Computed values

When Sn2NiCu3Ag2 (No. 38) (-2% biaxial strain in the (001) plane) is calculated with PBEsol, the density of states within about 0.2 eV of the Fermi level is 0.371 states/eV per atom and the mean in-plane stress, positive in tension is -3.318 GPa.